Formula; System; Functional; Remark; two-body interaction energy at 1.1 Å separation [eV]; two-body interaction energy at 1.2 Å separation [eV]; two-body interaction energy at 1.3 Å separation [eV]; two-body interaction energy at 1.4 Å separation [eV]; two-body interaction energy at 1.5 Å separation [eV]; two-body interaction energy at 1.6 Å separation [eV]
free pair of neutral bromine and platinum atoms; zero of energy at infinitely separated atoms, lowest electronic state obtained; scalar-relativistic CCSD(T); "not checked against measurements; lacks spin-orbit coupling, which matters here"; 136.8; 84.72; 52.24; 31.66; 18.47; 10.00